Calculated properties

Crystal; Space group; System; Functional; Remark; Result
ordered Hf₀.₅Zr₀.₅O₂; P2₁; 2/2 superlattice; GGA-PBEsol; -; calculated band-gap energy 3.51 eV
PtCsFrH₂; P4/mmm; 2/2 superlattice; GGA-PBEsol; doubtful; direction-averaged hole mass m_h (harmonic mean) 1.260 m₀
PtMnS₄; C2/m; -; rev-vdW-DF2; -; net magnetization 0.47 Bohr magnetons per atom
Pt₃Ni₃Mo₂; R3̄m; 2/2 superlattice; r²SCAN; doubtful: it includes the strain energy of another functional's geometry; ΔH_f 0.03 eV per atom
1T-lithium titanium disulfide; P3̄m1; -; BLYP; -; D(E) averaged from about 0.4 eV below to about 0.4 eV above E_F 0.521 states/eV per atom
AlMoVNb; Ama2; -; SevenNet-0 (machine-learned potential); -; cell volume per atom 15.7 Å³ per atom
Y₃PSb₂; I4/mmm; -; GGA-PBEsol; -; D(E) averaged from about 0.4 eV below to about 0.4 eV above E_F 0.164 states/eV per atom
ordered Ta₀.₅Nb₀.₅Pd; Pmma; 1/1 superlattice; GGA-PBEsol; -; Θ_D (elastic) 273.5 K
AlB₂ (aluminum diboride); P6/mmm; -; GGA-PBEsol; -; D(E) averaged from about 0.4 eV below to about 0.4 eV above E_F 0.126 states/eV per atom
TiHfC; R3̄m; 2/2 superlattice; GGA-PBEsol; -; ΔH_f -0.70 eV per atom
Sn₃Al₂Sr₂; C2/m; -; GGA-PBEsol; -; cell volume per atom 26.9 Å³ per atom
CdAgLaP₂; P3m1; -; HSE; -; calculated band-gap energy 1.23 eV